Calculated properties

compound	space group	system	theory	result
AlC2Nb4Sn	P-6m2	-	HSE06	mean density of states in a window of roughly ±0.2 eV centred on EF 0.367 states/eV per atom
Ni3Sn	P63/mmc	+1.6% biaxial strain in the (0001) plane, other dimensions held	optB88-vdW	mean density of states in a window of roughly ±0.2 eV centred on EF 0.667 states/eV per atom; strain energy 7.115 meV atom⁻¹; mean in-plane normal stress in the tension-positive convention 5.362 GPa